orthorhombic Cu$_{2}$SiTe$_{4}$Zn (space group Aem2) was studied in LAK (remark: doubtful: it includes the strain energy of another functional's geometry), where its energy relative to the ordered I$\bar{4}$2m structure equals 3.061 meV per atom. MgCu2TiTe4 (space group Pmm2) was studied in PBEsol, where its energy relative to the ordered I$\bar{4}$2m structure equals 29.52 meV per atom. Li3AgI4 (space group Pc) was studied in r2SCAN+D3(BJ)-ATM (remark: doubtful: it includes the strain energy of another functional's geometry), where its energy relative to the ordered I$\bar{4}$2m structure equals 0.121 meV per atom. Within LDA, LiHg2TlTe4 (space group P1) (remark: doubtful: it includes the strain energy of another functional's geometry) is found to have an energy relative to the ordered I$\bar{4}$2m structure of 1.538 meV per atom.